DFT results

## Sr2NiSi (space group Cmcm)
r²SCAN results
heat of formation: -0.3 eV atom⁻¹